Computed values

According to r2SCAN+U, BaYNiO4 (I4mm) has a Ba 5p PDOS per atom integrated over occupied states of 5.9, a centroid of the occupied Ba 5p PDOS (E_F = 0) of -10.59 eV, an Y 4d PDOS per atom integrated over occupied states of 1.2, a centroid of the occupied Y 4d PDOS (E_F = 0) of -2.73 eV, a Ni 3d PDOS per atom integrated over occupied states of 8.1 and a centroid of the occupied Ni 3d PDOS (E_F = 0) of -3.80 eV.

According to r2SCAN, MoPd3Cu2 (P4/mmm) has a Mo 4d PDOS per atom integrated over occupied states of 5.1, a centroid of the occupied Mo 4d PDOS (E_F = 0) of -2.63 eV, a Pd 4d PDOS per atom integrated over occupied states of 9.3, a centroid of the occupied Pd 4d PDOS (E_F = 0) of -3.15 eV, a Cu 3d PDOS per atom integrated over occupied states of 9.8 and a centroid of the occupied Cu 3d PDOS (E_F = 0) of -2.23 eV.

At the r2SCAN+rVV10 level, Sr8BiSb5 (I-4) shows a Sb 5p PDOS per atom integrated over occupied states of 4.8 and a centroid of the occupied Sb 5p PDOS (E_F = 0) of -1.02 eV.

At the r2SCAN level, Rh2Pt4Sb (C2/m) shows a Sb 5p PDOS per atom integrated over occupied states of 3.1 and a centroid of the occupied Sb 5p PDOS (E_F = 0) of -5.47 eV.

At the r2SCAN+rVV10 level, Rb2PdCrS4 (Fddd) shows a S 3p PDOS per atom integrated over occupied states of 4.6 and a VBM-referenced center of mass of the occupied S 3p partial DOS of -3.25 eV.

According to r2SCAN, La3Ag9Al2 (Immm) has a La 5d PDOS per atom integrated over occupied states of 2.3, a centroid of the occupied La 5d PDOS (E_F = 0) of -2.20 eV, a La 4f PDOS per atom integrated over occupied states of 0.2, a centroid of the occupied La 4f PDOS (E_F = 0) of -1.86 eV, an Ag 4d PDOS per atom integrated over occupied states of 9.8 and a centroid of the occupied Ag 4d PDOS (E_F = 0) of -5.12 eV.

According to r2SCAN, La3Mg3Ir2Au (P-62m) has a La 5d PDOS per atom integrated over occupied states of 2.5, a centroid of the occupied La 5d PDOS (E_F = 0) of -2.33 eV, a La 4f PDOS per atom integrated over occupied states of 0.2, a centroid of the occupied La 4f PDOS (E_F = 0) of -1.79 eV, an Ir 5d PDOS per atom integrated over occupied states of 8.2 and a centroid of the occupied Ir 5d PDOS (E_F = 0) of -2.35 eV.

At the r2SCAN level, YScS (P3m1) shows an Y 4d PDOS per atom integrated over occupied states of 2.1, a centroid of the occupied Y 4d PDOS (E_F = 0) of -2.17 eV, a Sc 3d PDOS per atom integrated over occupied states of 1.8, a centroid of the occupied Sc 3d PDOS (E_F = 0) of -1.93 eV, a S 3p PDOS per atom integrated over occupied states of 4.7 and a centroid of the occupied S 3p PDOS (E_F = 0) of -5.24 eV.